DFT results

Calculations on an Al_Mg center (next to 6 Mg and 8 Zn) in Mg5PtZn4 [#123] (1 in 20) with DFT-PBEsol yield a ΔE_sub of 0.18 eV.

With DFT-r2SCAN, we obtain for Ge substituting for Si (4-fold site) in La2Pt4AlSi3 [C222] (1 in 9) a unit-cell edge length a of 6.066 Å, a lattice parameter b of 6.101 Å, a lattice parameter c of 10.07 Å, a mean dopant-site bond length (CN = 4) of 2.581 Å and an atomic volume change ΔΩ/Ω0 of 0.522 %.

Calculations on a (0001) film of FeCo4 (about 8 Å thick ({111} on the underlying cubic axes), with Ni for the outermost Co) with DFT-PBEsol yield a work function φ of 4.40 eV.

With HSEsol, we obtain for the (100) surface of CaMg2Zn9 [C2/m] (12.7 Å film) a work function φ of 4.31 eV.